Simulation summary

* BaPbCu₂O₄ [No. 107]: r2SCAN magnetic moment 0.00 Bohr magnetons per atom
* Sn₃PS₄Cl₃ [No. 146]: HSE06+D3 computed band gap E_g 3.17 eV
* PtTiSe₄ [No. 10]: HSE06+D3 computed band gap E_g 0.25 eV
* KYbO₂ [No. 122]: r2SCAN volume per atom 19.6 Å³/atom
* Sr₂AlNbN₄ [No. 99]: r2SCAN ρ 4.96 g/cc, energy above the lowest-energy combination of other phases 132 meV per atom, E_coh 5.34 eV per atom
* Rb2AgBiBr6 [Fm-3m]: HSE06 computed band gap E_g 2.11 eV
* MgHf₂O₅ [No. 63]: PBE magnetic moment 0.00 Bohr magnetons per atom
* Ba2SeI2 [Pnma]: r2SCAN E_form -2.19 eV per atom
* ScNb₃B₈ [No. 191]: r2SCAN ρ 6.05 g/cc, energy above the lowest-energy combination of other phases -61 meV per atom, E_coh 6.92 eV per atom, N(E_F) 0.23 per eV per atom
* K₃FeF₆ [No. 14]: r2SCAN+U degree of spin polarisation of a current flowing in the best direction 0.0 %, maximum altermagnetic splitting ΔE_max 0.00 eV, average AM spin splitting 0.000 eV, energy of the lowest non-altermagnetic order relative to the lowest altermagnetic order 0.0 meV per magnetic atom
* CsHSO4·H2O [P1]: HSE06 computed band gap E_g 7.23 eV
* NaLi₃MnH₆ [No. 166]: r2SCAN computed min. direct gap 0.71 eV
* Tl₄MnBr₆ [No. 229]: r2SCAN+U+rVV10 E_form -0.96 eV per atom
* Pb₂CuMoO₆ [No. 2]: r2SCAN volume per atom 17.1 Å³/atom
* Li₂ZnTiO₄ [No. 10]: HSE06 volume per atom 9.2 Å³/atom
* Mg2WMoO8 [C2], no spin: r2SCAN computed band gap E_g 3.74 eV